{"formula": "Si6SnC2Ge3", "sg": "Fmm2", "xc": "HSE12s", "calculated band gap [eV]": 0.63}
{"formula": "MgZrRhZn intermetallic", "sg": "F-43m", "xc": "rSCAN", "formation energy [eV/atom]": -0.50}
{"formula": "Cu2TeI5Br", "sg": "P1", "xc": "r2SCAN+D3(BJ)", "electron effective mass [m_e]": 0.52}
{"formula": "In2SbBi", "sg": "I-42d", "xc": "r²SCAN", "density [g/cm³]": 6.313, "mean distance to the nearest neighbour [Å]": 2.865, "lattice constant a [Å]": 6.658, "lattice constant c [Å]": 13.30, "mean distance from the Sb site to its 4 nearest neighbours [Å]": 2.848}
{"formula": "rutile SnO2", "case": "+1.6% [110] uniaxial strain", "xc": "GGA-PBEsol", "energy relative to the unstrained cell [meV/atom]": 3.096, "uniaxial stress, positive in tension [GPa]": 5.021}
{"formula": "tetragonal PdO", "sg": "P42/mmc", "xc": "GGA-PBEsol", "elastic constant C44 [GPa]": 28.01, "Poisson's ratio (Hill average)": 0.408, "longitudinal speed of sound in a polycrystal [km/s]": 5.287, "transverse speed of sound in a polycrystal [km/s]": 2.081, "elastic Debye temperature [K]": 304.2}
{"formula": "Co2IrZn intermetallic", "sg": "P4/mmm", "xc": "GGA-PBEsol", "bulk modulus [GPa]": 218}
{"formula": "LaSi2TaO8", "sg": "I-4m2", "xc": "WC", "calculated band gap [eV]": 2.97}